| compound | symmetry | functional | bulk modulus B<sub>0</sub> [GPa] |
|---|---|---|---|
| ordered YZnAl<sub>2</sub>Si<sub>0.5</sub>Ge<sub>0.5</sub> | Amm2, No. 38 | PET-OMat-S (machine-learned potential) | 77 |
| Sr<sub>3</sub>S<sub>2</sub>Se | P-3m1, No. 164 | DFT-PBEsol | 50 |